First-principles data

K2HfCl2F4 (C2/m) by HSE06 hybrid DFT -> calculated direct gap Eg^dir 7.36 eV, calculated band gap including spin-orbit coupling 7.29 eV, calculated spin-orbit-corrected direct band-gap energy 7.29 eV
Sc3Mg3Ag2 (Pmmm) by r2SCAN meta-GGA -> number of 3d electrons per scandium atom in filled states 2.0, Sc 3d-band center vs. EF (occupied states) -1.22 eV, number of 4d electrons per silver atom in filled states 9.8, Ag 4d-band center vs. EF (occupied states) -5.11 eV
Cd6FeO8 (I4/mmm) by r²SCAN+U -> hole effective mass in the ab plane 0.78 m_0, hole effective mass along c 2.2 m_0
ZrCoSn (Pnma) by r2SCAN meta-GGA -> number of 5p electrons per tin atom in filled states 3.0, Sn 5p-band center vs. EF (occupied states) -3.31 eV
C6H9N15O4 (P-1) by r²SCAN+rVV10 -> average Bader volume of C 6.1 Å^3, average Bader volume of H 2.7 Å^3, average Bader volume of O 15.4 Å^3, average Bader volume of N 12.5 Å^3
K2ZnGeBr6 (R3) by r²SCAN+rVV10 -> effective mass of electrons in the (001) plane 0.64 m_0, conduction-band effective mass along c 0.60 m_0
MnSn4Te5 (I4) by r²SCAN+rVV10 -> Mn-projected spin moment magnitude from a calculation with spin-orbit coupling 4.48 Bohr magnetons
ScZr2Ag6 (R-3m) by r2SCAN meta-GGA -> principal component of the electric field gradient at the scandium site 1.00 ×10²¹ V/m², Sc quadrupolar asymmetry parameter ηQ 0.00, abs(CQ) for Sc 5.31 MHz, highest NQR transition frequency for Sc 1.14 MHz, principal component of the electric field gradient at the zirconium site 5.27 ×10²¹ V/m², Zr quadrupolar asymmetry parameter ηQ 0.00